DFT results

compound & case & functional & remark & electric quadrupole coupling constant C_Q of the O-17 nucleus [MHz] \\
\hline
amorphous InGaZnO4 & O atom (bonded to 4 In; 2.43 Å from the defect) at an O vacancy (charge +2; the missing O was bonded to 3 In and 1 Zn; nearest metals In at 2.1 Å, Zn at 2.2 Å, In at 2.4 Å, In at 2.9 Å and Ga at 3.0 Å) & LAK on r2SCAN geometries & such values missed their lab check; a learned potential made the glass & -2.23 \\